Simulation summary

Q: What does rev-vdW-DF2 give for Sb2Th(100) in P4/nmm, No. 129 (10.9 Å film) (remark: doubtful: it includes the strain energy of another functional's geometry)?
A: The surface energy γ is 1.2 J/m2.

Q: What does DFT (r2SCAN) give for AgAl3(010) in P2/c, No. 13 (11.5 Å film)?
A: The surface energy γ is 0.9 J/m2.

Task: estimate the DFT (PBEsol) result for collapsed tetragonal As2CaFe2(101) (3.7 Å film) (remark: doubtful).
Answer: surface energy γ 1.4 J/m2

Task: estimate the DFT (PBEsol) result for α-W(110) (4.5 Å film).
Answer: surface energy γ 3.4 J/m2
As measured, W (Im-3m) has a mean surface energy of 3 J/m².

Q: What does DFT (PBEsol) give for S5Ta2(010) in Pmmn, No. 59 (22.5 Å film)?
A: The surface energy γ is 0.6 J/m2.

Q: What does DFT (PBEsol) give for gamma-N5P3(100) in Imm2, No. 44 (5.2 Å film) (remark: doubtful: it includes the strain energy of another functional's geometry)?
A: The surface energy γ is 2.2 J/m2.

Task: estimate the PET-OMat-S (machine-learned potential) result for AlInPSb(11-20) in R3m, No. 160 (6.4 Å film).
Answer: surface energy γ 0.6 J/m2

Task: estimate the PET-OMat-S (machine-learned potential) result for the (100) surface of FeBiI in Pmn21 (5.6 Å film).
Answer: surface energy γ 0.4 J/m2

Task: estimate the DFT (PBEsol) result for α-quartz O2Si(0001) in P3_221, No. 154 (5.5 Å film) (remark: doubtful: it includes the strain energy of another functional's geometry).
Answer: surface energy γ 2.3 J/m2
Experimentally, O2Si (quartz, P3121) has a mean surface energy of 0.78 J/m² (powder).

Task: estimate the DFT (PBE) result for KLi2PS4(100) in I-42m, No. 121 (9.8 Å film).
Answer: surface energy γ 0.3 J/m2

Q: What does DFT (PBE) give for the (001) surface of CaSeO4 in I41/a (8.7 Å film)?
A: The surface energy γ is 0.3 J/m2.

Q: What does rigid-ion Morse (force field) give for Mg2O8Sn3(100) in C2/m, No. 12 (14.8 Å film)?
A: The surface energy γ is 0.6 J/m2.

Q: What does DFT (PBEsol) give for the (110) surface of CrSi2 in I4/mmm (13.1 Å film) (remark: doubtful)?
A: The surface energy γ is 2.3 J/m2.

Q: What does DFT (PBEsol) give for CoFe2Ni2(110) in I4/mmm, No. 139 (3.5 Å film)?
A: The surface energy γ is 2.7 J/m2.

Task: estimate the MACE-MPA-0 (machine-learned potential) result for AlAu2Mg(10-10) in P6_3/mmc, No. 194 (7.6 Å film).
Answer: surface energy γ 1.1 J/m2

Task: estimate the PBEsol+D3 result for CdSSe2Zn2(11-20) in P3m1, No. 156 (8.1 Å film) (remark: doubtful: it includes the strain energy of another functional's geometry).
Answer: surface energy γ 0.7 J/m2